Calculated properties

Q: What does r2SCAN meta-GGA give for FeCo₇ [#225]?
A: The rigidity modulus is 92 GPa and the Young's modulus of elasticity is 240 GPa.

Q: What does r²SCAN+rVV10 give for AgIn₃₂As₇P₂₄ [#35]?
A: The rigidity modulus is 29 GPa and the Young's modulus of elasticity is 75 GPa.

Q: What does r²SCAN+rVV10 give for Sc₃Mg₃In₂ [#6]?
A: The rigidity modulus is 29 GPa and the Young's modulus of elasticity is 75 GPa.

Q: What does r²SCAN+rVV10 give for TlInS₂-II?
A: The rigidity modulus is 27 GPa and the Young's modulus of elasticity is 70 GPa.

Q: What does r2SCAN meta-GGA give for Cu₃Ge [#221]?
A: The rigidity modulus is 51 GPa and the Young's modulus of elasticity is 136 GPa.

Q: What does r2SCAN meta-GGA give for GdYAl₄ [#216]?
A: The rigidity modulus is 69 GPa and the Young's modulus of elasticity is 162 GPa.

Q: What does r2SCAN meta-GGA give for ThFe₄Co [#187]?
A: The rigidity modulus is 61 GPa and the Young's modulus of elasticity is 160 GPa.

Q: What does r2SCAN meta-GGA give for 6H-Ba₃ZnIr₂O₉?
A: The rigidity modulus is 49 GPa and the Young's modulus of elasticity is 130 GPa.